First-principles data

Pt1 Sb1 Sr1 in P-6m2
functional: PBEsol
resistivity–mean free path product in the basal plane: 13.73 10⁻¹⁶ Ω m²
(ρλ)_c: 24.00 10⁻¹⁶ Ω m²

Ga2 Pt1 Ru1 Ti2 in P-6m2
functional: PBEsol
resistivity–mean free path product in the basal plane: 12.94 10⁻¹⁶ Ω m²
(ρλ)_c: 8.755 10⁻¹⁶ Ω m²
Poisson's ratio ν_H in the Hill approximation: 0.375
isotropic aggregate V_P: 4.988 km s⁻¹
transverse wave speed c_T in a polycrystalline solid: 2.234 km s⁻¹
Debye temperature Θ_D from the average sound velocity: 307.2 K

Ag1 Al3 Zr2 in R-3m
functional: PBEsol
resistivity–mean free path product in the basal plane: 20.86 10⁻¹⁶ Ω m²
(ρλ)_c: 19.83 10⁻¹⁶ Ω m²
Poisson's ratio ν_H in the Hill approximation: 0.231
isotropic aggregate V_P: 6.292 km s⁻¹
transverse wave speed c_T in a polycrystalline solid: 3.724 km s⁻¹
Debye temperature Θ_D from the average sound velocity: 472.9 K

Mo, (111) in-plane biaxial strain of +0.8%
functional: OFR2
resistivity–mean free path product in the basal plane: 6.050 10⁻¹⁶ Ω m²
(ρλ)_c: 6.123 10⁻¹⁶ Ω m²
strain energy: 2.616 meV per atom
mean in-plane normal stress in the tension-positive convention: 3.527 GPa